First-principles data

Within HSE06, interstitial H near the interface of SiO2 on the polar faces of 4H-SiC (model 3) (1.2 Å into the amorphous SiO2 from interface 1, the Si face, (0001), of 4H-SiC against SiO2, bonded to 1 C at charge +1, bonded to 1 Si at charge -1) (remark: one site in one model; this method missed its lab check; includes rebonding) is found to have a vertical level above valence band of 4H-SiC (charge 0 to -1) of 3.51 eV, a relaxation energy after the vertical transition (charge 0 to -1) of 0.79 eV, a vertical level above valence band of 4H-SiC (charge -1 to 0) of 1.71 eV, a relaxation energy after the vertical transition (charge -1 to 0) of 1.01 eV and a mass-weighted displacement ΔQ between the charge states (0/-1) of 2.6 amu^½ Å.